Calculated properties

Y2GaSnGe [Pmmn]
functional: r2SCAN
mean Bader atomic volume of yttrium: 17.2 Å3
mean Bader atomic volume of gallium: 24.5 Å3
mean Bader atomic volume of tin: 29.4 Å3
mean Bader atomic volume of germanium: 27.9 Å3

Nb₁₀Ge₆N [P3̄1m]
functional: r2SCAN
mean Bader atomic volume of niobium: 14.9 Å3
mean Bader atomic volume of germanium: 18.4 Å3
mean Bader atomic volume of nitrogen: 10.5 Å3

BaPd5Ag7 [Imm2]
functional: r2SCAN
mean Bader atomic volume of barium: 23.9 Å3
mean Bader atomic volume of palladium: 17.9 Å3
mean Bader atomic volume of silver: 18.1 Å3

NdSI [R3̄m]
functional: r2SCAN+rVV10
mean Bader atomic volume of neodymium: 19.9 Å3
mean Bader atomic volume of sulfur: 29.6 Å3
mean Bader atomic volume of iodine: 51.1 Å3

Ba2MgB2S6 [R-3m]
functional: r2SCAN
mean Bader atomic volume of barium: 27.3 Å3
mean Bader atomic volume of magnesium: 5.8 Å3
mean Bader atomic volume of boron: 4.3 Å3
mean Bader atomic volume of sulfur: 29.9 Å3

tantalum palladium germanide (TaPdGe) [Pnma]
functional: r2SCAN
mean Bader atomic volume of tantalum: 15.3 Å3
mean Bader atomic volume of palladium: 16.7 Å3
mean Bader atomic volume of germanium: 15.3 Å3

Sr-Au-Al compound Sr₂AuAl [Amm2]
functional: r2SCAN
mean Bader atomic volume of strontium: 23.7 Å3
mean Bader atomic volume of gold: 47.0 Å3
mean Bader atomic volume of aluminum: 32.6 Å3

Cs3Rb2ReO6 [C2/m]
functional: r2SCAN
mean Bader atomic volume of cesium: 32.4 Å3
mean Bader atomic volume of rubidium: 24.5 Å3
mean Bader atomic volume of rhenium: 8.9 Å3
mean Bader atomic volume of oxygen: 15.2 Å3

UHCl₂ [P6₃/mmc]
functional: r2SCAN+rVV10
mean Bader atomic volume of uranium: 19.9 Å3
mean Bader atomic volume of hydrogen: 7.1 Å3
mean Bader atomic volume of chlorine: 29.2 Å3

Co2NiIr2 [P-1]
functional: r2SCAN
mean Bader atomic volume of cobalt: 10.0 Å3
mean Bader atomic volume of nickel: 10.4 Å3
mean Bader atomic volume of iridium: 15.5 Å3

C15 HfW₂
functional: r2SCAN
mean Bader atomic volume of hafnium: 14.3 Å3
mean Bader atomic volume of tungsten: 20.2 Å3

1T-MoS₂
functional: r2SCAN+rVV10
mean Bader atomic volume of molybdenum: 12.2 Å3
mean Bader atomic volume of sulfur: 20.7 Å3

LiNiF4 [C2/m]
functional: r2SCAN+U
mean Bader atomic volume of lithium: 2.9 Å3
mean Bader atomic volume of nickel: 7.2 Å3
mean Bader atomic volume of fluorine: 12.6 Å3

strontium copper cadmium antimonide (Sr₃Cu₂Cd₂Sb₄) [P3̄m1]
functional: r2SCAN+rVV10
mean Bader atomic volume of strontium: 20.0 Å3
mean Bader atomic volume of copper: 20.4 Å3
mean Bader atomic volume of cadmium: 23.3 Å3
mean Bader atomic volume of antimony: 39.0 Å3

rubidium gallium molybdenum oxide (RbGaMo₂O₈) [P3̄m1]
functional: r2SCAN
mean Bader atomic volume of rubidium: 25.5 Å3
mean Bader atomic volume of gallium: 6.7 Å3
mean Bader atomic volume of molybdenum: 11.6 Å3
mean Bader atomic volume of oxygen: 17.8 Å3

NaV5Te8 [Cm]
functional: r2SCAN+rVV10
mean Bader atomic volume of sodium: 11.8 Å3
mean Bader atomic volume of vanadium: 12.1 Å3
mean Bader atomic volume of tellurium: 36.1 Å3

V₆SiSb [Pm3̄]
functional: r2SCAN
mean Bader atomic volume of vanadium: 11.8 Å3
mean Bader atomic volume of silicon: 17.9 Å3
mean Bader atomic volume of antimony: 22.0 Å3

Ba-Ag-Au compound BaAg₃Au₂ [P6/mmm]
functional: r2SCAN
mean Bader atomic volume of barium: 26.3 Å3
mean Bader atomic volume of silver: 20.7 Å3
mean Bader atomic volume of gold: 23.2 Å3

calcium palladium oxide (CaPdO₃) [R3̄]
functional: r2SCAN
mean Bader atomic volume of calcium: 11.7 Å3
mean Bader atomic volume of palladium: 11.4 Å3
mean Bader atomic volume of oxygen: 13.2 Å3

strontium cadmium phosphide (SrCd₂P₂) [P3̄m1]
functional: r2SCAN
mean Bader atomic volume of strontium: 19.1 Å3
mean Bader atomic volume of cadmium: 20.8 Å3
mean Bader atomic volume of phosphorus: 29.6 Å3

Pb2EuS3 [P-3m1]
functional: r2SCAN+rVV10
mean Bader atomic volume of lead: 24.6 Å3
mean Bader atomic volume of europium: 19.8 Å3
mean Bader atomic volume of sulfur: 29.2 Å3

copper zinc chromium selenide (Cu₃ZnCr₈Se₁₆) [R3m]
functional: r2SCAN
mean Bader atomic volume of copper: 14.9 Å3
mean Bader atomic volume of zinc: 14.6 Å3
mean Bader atomic volume of chromium: 10.6 Å3
mean Bader atomic volume of selenium: 26.3 Å3

Mg-Zr-Sn compound Mg₂ZrSn [P4/mmm]
functional: r2SCAN
mean Bader atomic volume of magnesium: 7.9 Å3
mean Bader atomic volume of zirconium: 29.2 Å3
mean Bader atomic volume of tin: 39.9 Å3

strontium holmium sulfide (SrHo₂S₄) [Pnma]
functional: r2SCAN
mean Bader atomic volume of strontium: 18.8 Å3
mean Bader atomic volume of holmium: 15.2 Å3
mean Bader atomic volume of sulfur: 30.1 Å3

dysprosium cobalt phosphide (DyCo₃P₂) [Pmmn]
functional: r2SCAN
mean Bader atomic volume of dysprosium: 14.2 Å3
mean Bader atomic volume of cobalt: 11.1 Å3
mean Bader atomic volume of phosphorus: 14.9 Å3

copper nickel selenide (Cu₄NiSe₄) [I4̄2m]
functional: r2SCAN
mean Bader atomic volume of copper: 13.9 Å3
mean Bader atomic volume of nickel: 12.2 Å3
mean Bader atomic volume of selenium: 25.2 Å3

Na2LiAg3Cl6 [C2/m]
functional: r2SCAN
mean Bader atomic volume of sodium: 8.9 Å3
mean Bader atomic volume of lithium: 4.0 Å3
mean Bader atomic volume of silver: 19.5 Å3
mean Bader atomic volume of chlorine: 28.5 Å3

Co-Ir compound Co₅Ir [C2/m]
functional: r2SCAN
mean Bader atomic volume of cobalt: 10.6 Å3
mean Bader atomic volume of iridium: 17.0 Å3

francium magnesium telluride (Fr₂Mg₂Te₃) [C2/m]
functional: r2SCAN+rVV10
mean Bader atomic volume of francium: 46.2 Å3
mean Bader atomic volume of magnesium: 7.5 Å3
mean Bader atomic volume of tellurium: 58.9 Å3

W-Pt-Zn compound WPt₈Zn₂ [C2/m]
functional: r2SCAN
mean Bader atomic volume of tungsten: 12.4 Å3
mean Bader atomic volume of platinum: 16.5 Å3
mean Bader atomic volume of zinc: 10.2 Å3

zirconium iron germanide (Zr₆FeGe₂) [P6̄2m]
functional: r2SCAN
mean Bader atomic volume of zirconium: 17.5 Å3
mean Bader atomic volume of iron: 22.6 Å3
mean Bader atomic volume of germanium: 26.0 Å3

samarium manganese germanide (SmMn₂Ge₂) [I4/mmm]
functional: r2SCAN
mean Bader atomic volume of samarium: 19.2 Å3
mean Bader atomic volume of manganese: 14.2 Å3
mean Bader atomic volume of germanium: 22.6 Å3